First-principles data

| Compound | Symmetry | System | Theory | Remark | Result |
|---|---|---|---|---|---|
| Na8Ti8S31 | P1 | - | DD-RSH-CAM | - | theoretical excess of the least direct gap over the band gap by DD-RSH-CAM 0.00 eV |
| Ti6PdZn | Pmna, orthorhombic | - | r2SCAN+rVV10 | the magnetic order is undecided | net magnetic moment 0.0 μB/atom |
| Ba2Sc10Mg6Zr14SiC19 | P-3m1, trigonal | - | DFT (r2SCAN) | - | volume 17 Å³/atom |
| Zr4TiN5 | I4/m | - | DFT (r2SCAN) | - | bulk modulus 263 GPa |
| Cs2Sc6GeTe8 | P-31m, trigonal | - | r2SCAN+rVV10 | - | net magnetic moment 0.0 μB/atom |
| CsNbO3 (caesium niobate) | P4mm, tetragonal | - | the study of doping limits (r2SCAN, against HSE06's band edges) | - | p-type doping limit above the valence-band top 0.63 eV |
| Mg32Hf4BiN3 | P-3m1, trigonal | - | DFT (r2SCAN) | - | net magnetic moment 0.0 μB/atom |
| ThOs2P2 | Pnma, orthorhombic | - | r2SCAN+rVV10 | - | shear modulus 132 GPa; Young's modulus 331 GPa |
| ordered Mg0.5Cd0.5S | I-42d, tetragonal | - | r2SCAN+rVV10 | - | net magnetic moment 0.0 μB/atom |
| TaNi | P4/nmm | - | DFT (r2SCAN) | - | shear modulus 87 GPa; Young's modulus 232 GPa |
| CaSnF6 | P21/c | - | rev-vdW-DF2 | - | theoretical band gap 5.5 eV |
| La16In14SnRuO48 | P1 | - | r2SCANh | - | formation energy -2.8 eV/atom |
| Ni5Cu10C2 | P-3m1, trigonal | - | DFT (r2SCAN) | - | volume 11 Å³/atom |
| L12 MnPt3 | Pm-3m, cubic | (2 2 1) slab | DFT (r2SCAN) | - | surface energy 2.0 J/m2 |
| BiPS4 | Ibca | - | hybrid DFT (HSE06) | - | theoretical least direct gap 2.29 eV; theoretical band gap with spin-orbit coupling 1.87 eV |
| Rb4Sr2ZrNbO7N | Pc, monoclinic | - | a fit to the RPA's screening (on r2SCAN's bands) | - | inverse range of the screening 1.36 Å⁻¹ |